Computed values

Task: estimate the r²SCAN+U+rVV10 result for monoclinic Cl2CoH6N2 (C2/m, No. 12).
Answer: second-order elastic constant C11 46.1 GPa, second-order elastic constant C12 18.8 GPa, second-order elastic constant C13 11.8 GPa, second-order elastic constant C22 55.8 GPa, second-order elastic constant C23 19.1 GPa and second-order elastic constant C33 45.9 GPa